First-principles data

crystal & space group & case & functional & remark & substitution energy [eV] \\
\hline
trigonal Hf$_{6}$VBi$_{2}$ & P31m, trigonal & Bi-site Sn (Sn$_{\mathrm{Bi}}$), site fraction 1/6 & r2SCAN+SOC & doubtful: it includes the strain energy of another functional's geometry & -0.60 \\